{"formula": "Ru (0001), bare", "case": "reaction Ru(tmm)(CO)3 → Ru(tmm)(CO)3* (between the inhibitors; Ru(tmm)(CO)3 = tricarbonyl(trimethylenemethane)ruthenium) at a full inhibitor layer of (tert-butyl)(dimethylamino)dimethylsilane (bound by SiMe2(tBu)(NMe2) → SiC8H20N* + ½ H2; 1.9 per nm²), surface cell area 1.57 nm², p = 10 Pa", "xc": "transition-state theory on r2SCAN+rVV10", "remark": "not checked against measurements; from a constrained structure, not a true saddle; the inhibitors move aside, over an unknown barrier; the top may be a constrained point on the way into the layer; with estimated vibrations", "log10 of the prefactor of the reaction from the adsorbed state in s⁻¹ at 250 °C": 12.1, "log10 of the rate constant from the adsorbed state in s⁻¹ at 250 °C": -2.1}
{"formula": "OH-terminated amorphous HfO2 (6.7 OH nm⁻²)", "case": "reaction [C3H3N2]H* + Hf(NMe2)4 → [C3H3N2]Hf(NMe2)3* + HNMe2 (Hf(NMe2)4 = tetrakis(dimethylamido)hafnium) at a full inhibitor layer of imidazole (bound by imidazole + OH* → C3H3N2* + H2O; 3.3 per nm²), surface cell area 1.19 nm², p = 10 Pa", "xc": "transition-state theory on r2SCAN+rVV10", "remark": "not checked against measurements; one patch of a glass that a learned potential made; with estimated vibrations", "log10 of the prefactor of the reaction from the adsorbed state in s⁻¹ at 250 °C": 13.3}